Calculated properties

## Al2Ti in Pmmn, (010) surface, 9.4 Å thick
r2SCAN meta-GGA results
workfunction: 3.99 eV

## Cl4F2Rb2V in C2/m
DFT (PBEsol) results
volume: 25.1 Å³/atom

## ordered In0.875Ga0.125As0.625Sb0.375 in Pm
HSE06 hybrid DFT results
calculated energy separation between the highest filled and lowest empty states: 0.000 eV

## Al3Ga2Mg2 in C2/m, (100) surface, 9.5 Å thick
mBEEF results
remark: doubtful: it includes the strain energy of another functional's geometry
surface energy σ: 0.71 J/m^2